Simulation summary

Task: estimate the DFT-PBE result for Sc3GaN [Pm-3m].
Answer: average volume per atom 17 Å^3/atom